Computed values

Formula & Symmetry & Method & Result \\
\hline
Tl$_2$CuPdCl$_6$ & I4/mmm & r2SCAN meta-GGA & site moments (Cu) -0.04 μB; site moments (Pd) 0.41 μB \\
HfCoRhPt & Pmmm & r2SCAN meta-GGA & resistivity times mean free path along worst axis 17.1 ×10⁻¹⁶ Ω m²; spin polarisation of current -32 % \\
yttrium orthoferrite & P6$_3$cm & r2SCAN+U & formation energy -2.85 eV per atom \\
Sr$_2$FeTcO$_6$ & I4/m & r2SCAN+U & volume 12.1 Å³ per atom \\
Cu$_6$CmO$_8$Cl & Fm$\bar{3}$m & HSE06 hybrid DFT & calculated gap of one spin 2.74 eV \\
NbPd$_6$Sb & P4/mmm & r2SCAN meta-GGA & interband ε2 (3 eV) 20; interband ε2 (5 eV) 7.3 \\
Gd$_5$Si$_3$C & P6$_3$/mcm & r2SCAN meta-GGA & log moment slope with log volume -0.05; hydrostatic bulk modulus 75.0 GPa \\
Sn$_2$VI$_6$ & C2/m & r2SCAN+U+rVV10 & sizes of spin moments (with spin-orbit coupling, V) 2.71 μB; net spin moment (with spin-orbit coupling) 3.00 μB per formula unit \\
HfPd$_6$Cu & P4/mmm & r2SCAN meta-GGA & shear modulus 56.1 GPa; Young's modulus 153 GPa; Poisson ratio 0.36; density 12.2 g/cm³; hydrostatic bulk modulus 183 GPa; universal anisotropy index 2.2 \\
Y2Zn3Ga & Pmm2 & r2SCAN meta-GGA & states at the Fermi level 0.57 per eV per atom \\
CuIn$_4$SbS$_8$ & R3m & r2SCAN meta-GGA & reflectance (450 nm) 30 %; reflectance (550 nm) 32 %; reflectance (633 nm) 31 %; reflectance (650 nm) 31 % \\
C$_{15}$H$_{11}$Br$_2$CuN$_2$O & P$\bar{1}$ & r2SCAN+rVV10 & electron density of states mass 3.8 m_e; effective density of conduction states at 300 K 1.9e+20 per cm³; distance to the next conduction band 0.16 eV; hole density of states mass 17 m_e; effective density of valence states at 300 K 1.8e+21 per cm³; distance to the next valence band 0.54 eV \\